a free-standing (001) film of 4 cation layers cut from antipolar orthorhombic (Pbca) ZrO2, indexed on a 10.1 × 5.3 × 5.1 Å cell, bare | r²SCAN+rVV10 (remark: not checked against measurements; it may have no barrier to the lower form; only metastable) | surface stress along the cell's 5.26 Å edge (positive if tensile): 0.62 N/m | surface stress perpendicular to the cell's 5.26 Å edge (positive if tensile): 0.83 N/m | magnitude of the shear surface stress along the cell's 5.26 Å edge: 0.00 N/m